Simulation summary

[r2SCAN+rVV10] Zr₂AsSe₂ [R3̄m, no. 166]: density of states at the Fermi level = 0.35 per eV per atom
[r2SCAN] Ta3Ru4Zn [P4/mmm]: density of states at the Fermi level = 0.46 per eV per atom
[r2SCAN] VNi12Ge3 [P4/mmm]: density of states at the Fermi level = 0.29 per eV per atom
[r2SCAN] MoNi14Ga [P4/mmm]: density of states at the Fermi level = 1.05 per eV per atom